tetragonal Co5AlIn2 (#139) by DFT-PBEsol (remark: doubtful: the cell and its end members may not have kept one structure) => excess enthalpy over a mechanical mixture of Im-3m Co5Al3 and Im-3m Co5In3 51.27 meV/atom
rhombohedral Zr3S3Se2Te (#146) by HSE06+D3(BJ) => calculated E_g^dir 1.592 eV
rhombohedral TiSi3C4 (#160) by DFT-r2SCAN (remark: without LO-TO splitting) => maximum zone-center phonon frequency (no LO-TO splitting) 873 1/cm
orthorhombic YInSe3 (#62) by DFT-PBEsol (remark: doubtful) => static k value 33
Ba2CrTeO6 (Fm-3m) by DFT-PBEsol => net spin moment 0.2 Bohr magnetons per atom
orthorhombic B3NP2 (#44) by v2-sregTM => hole effective mass m_h* harmonically averaged over directions 0.289 m0
LiCa2NS (P4/mmm) by DFT-HSE06 => strong-absorption edge at α = 10 × 10⁴ cm⁻¹ 3.646 eV, optical reflectance for 589 nm light 16.98 %, refractive index n (λ = 589 nm) 2.402, imaginary refractive index (589 nm) 0.025, refractive index n (λ = 193 nm) 2.245, imaginary refractive index (193 nm) 1.329
trigonal Ga2AlNAs2 (#156) by DFT-HSE06 => elastic Debye temperature θ_D 340.7 K
tetragonal TiMo2Ru (#139) by r²SCAN+SOC => E_form -0.3 eV/atom
RbNa2SbO4 (I-42m), +3% biaxial strain in the (001) plane, other dimensions held by DFT-PBEsol => calculated bandgap energy 2.5 eV
hexagonal W4Ni3 (#191) by PET-OMat-S (machine-learned potential) => B_0 263 GPa
orthorhombic Ti2TaAu (#40) by PET-OMAD-S (machine-learned potential) => V/N 16 Å³ per atom
monoclinic Li3SbSe3S (#8) by DFT-PBEsol => static k value 8
tetragonal BaAg2Br8 (#97) by DFT-r2SCAN (remark: doubtful: it relaxed to a cell whose proportions differ from the given one's by over 8%; without LO-TO splitting) => maximum zone-center phonon frequency (no LO-TO splitting) 244 1/cm
monoclinic ZrTiN2O (#12) by MACE-MPA-0 (machine-learned potential) => elastic Debye temperature θ_D 576.4 K
rhombohedral CdHfO3 (#148), (10-10)-plane biaxial strain: +0.8% by PET-OMAD-S (machine-learned potential) (remark: without LO-TO splitting) => maximum zone-center phonon frequency (no LO-TO splitting) 632 1/cm
rhombohedral MgY2HfO6 (#146) by DFT-r2SCAN (remark: doubtful: two programs disagree under PBEsol) => hole effective mass m_h* harmonically averaged over directions 1.585 m0
orthorhombic Se (#67) by HSE06+D3 => min. optical phonon freq. at Γ (imag. as negative) -48.90 1/cm
cotunnite-type ZrO2 by DFT-r2SCAN => static k value 28; vs experiment: ZrO2 (phase not stated): static permittivity = 25 (gate dielectric)
monoclinic Sc3Al3N2O6 (#12) by evGW0@r²SCAN => calculated bandgap energy 5.2 eV
Heusler MnCo2Ge, P = 2.5 GPa by HISS => N(E) within ~0.2 eV of E_F 0.432 states/eV per atom, spin polarization near the Fermi level -54.03 %, maximum local spin moment 4.141 μ_B; vs experiment: MnCo2Ge (L21, Fm-3m) at ambient pressure: ordered moment = 3.6 μB (for Mn)
trigonal CdZn3S3Te (#156) by DD-r²SCANH => calculated E_g^dir 1.572 eV
Sc2InGa3N6 (Pm) by DFT-r2SCAN (remark: doubtful) => hole effective mass m_h* harmonically averaged over directions 0.652 m0
monoclinic GaBrI2 (#8), constrained to the AlBrI2 lattice by RS-DDH => calculated E_g^dir 3.682 eV
2H-CuGaO2 by DFT-PBEsol => polycrystalline shear modulus in the Voigt-Reuss-Hill approximation 62.02 GPa, Young's modulus E in the Hill approximation 165.7 GPa, elastic stiffness c11 245.2 GPa, elastic stiffness c12 87.74 GPa, elastic stiffness c13 107.4 GPa
Cu2HgGeSe2Te2 (Fmm2), +0.8% biaxial strain in the (010) plane by DFT-PBEsol (remark: without LO-TO splitting) => maximum zone-center phonon frequency (no LO-TO splitting) 234 1/cm
InGaAl2Sb4 (Cm) by r²SCAN+D3(BJ)-ATM => V/N 30 Å³ per atom
tetragonal CrRh2Sn (#139), uniaxial [110] strain of +2% by DFT-PBEsol => V/N 15 Å³ per atom
orthorhombic Si7C (#38) by vdW-DF-cx => V/N 18 Å³ per atom
tetragonal CuTl2PSe2 (#119) by DFT-PBEsol (remark: metallic, and in good metals electrons carry most of the heat; the lattice part leaves out scattering by electrons, so may be too high) => min. optical phonon freq. at Γ (imag. as negative) 32.20 1/cm, isotropic average of the lattice thermal conductivity tensor at 300 K 5.458 W/m·K, κ_L (⊥ c, 300 K) 6.149 W/m·K, mean κ_lat of the monoisotopic crystal at T = 300 K 5.484 W/m·K
orthorhombic MgPt2Ni (#65), [010]–[100] shear strain: +6.75% by r²SCAN+rVV10 => N(E) within ~0.2 eV of E_F 0.626 states/eV per atom, average Fermi velocity 4.554 10⁵ m/s, spin polarization near the Fermi level -44.84 %, maximum local spin moment 0.842 μ_B, strain-induced change in total energy 22.72 meV/atom, shear stress component 7.635 GPa
Hg6MgS2Se5 (R3m) by DFT-PBEsol => min. optical phonon freq. at Γ (imag. as negative) 14.22 1/cm